DFT results

Cs2TlBr5 (space group Pnma), (001) surface, ending in CsBr3 over Tl by r2SCAN+rVV10 => specific surface energy 0.17 J m⁻²
(001)-oriented HfNi2Si2 surface (space group #139), top layer half a plane of Hf, then Si by DFT (r2SCAN) => specific surface energy 2.33 J m⁻²
(10-10)-oriented TaMnSi surface (space group #189), top layer Ta, then Si by DFT (r2SCAN) => specific surface energy 2.92 J m⁻²
(010)-oriented ordered HgSe0.25S0.75 surface (space group #31), top layer Hg2S2, then Hg2SeS by r2SCAN+rVV10 => specific surface energy 0.32 J m⁻²
(001)-oriented Pr9Ga4 surface (space group #87), top layer Pr9Ga4, then Pr9Ga4 by DFT (r2SCAN) => specific surface energy 0.92 J m⁻²
(011)-oriented AgNb3O8 surface (space group #72), top layer O, then O by DFT (r2SCAN) => specific surface energy 0.85 J m⁻²
(010)-oriented YTe3 surface (space group #63), top layer 2 Te, then Y by r2SCAN+rVV10 => specific surface energy 0.19 J m⁻²
(101)-oriented Ruddlesden–Popper BaLa2In2O7 surface, top layer LaO2, then InO by DFT (r2SCAN) => specific surface energy 1.66 J m⁻²
(110)-oriented MgH4C4O6 surface (space group #15), top layer H, then O by DFT (r2SCAN) => specific surface energy 0.79 J m⁻²
(100)-oriented high-temperature BaGeO3 surface, top layer Ge, then Ba2O6 by DFT (r2SCAN) => specific surface energy 0.84 J m⁻²
(110)-oriented Sc2Rh5GaB2 surface (space group #127), top layer half a plane of Ga, then ScRh2 by DFT (r2SCAN) => specific surface energy 2.14 J m⁻²
(001)-oriented Sr3Ge2B6O16 surface (space group #2), top layer half a plane of O, then GeO, half a plane of O and BO by DFT (r2SCAN) => specific surface energy 1.52 J m⁻²
Al4SnO7 (space group Pmn21), (100) surface, ending in half a plane of SnO over AlO by DFT (r2SCAN) => specific surface energy 1.06 J m⁻²
(101)-oriented Li2Sr3 surface (space group #136), top layer Sr, then Li by DFT (r2SCAN) => specific surface energy 0.42 J m⁻²
(001)-oriented BiFe(SeO3)3 surface (space group #19), top layer Se, then O by r2SCAN+U => specific surface energy 0.33 J m⁻²
NaAg3O2 (space group Ibam), (011) surface, ending in half a plane of Na over O by DFT (r2SCAN) => specific surface energy 0.88 J m⁻²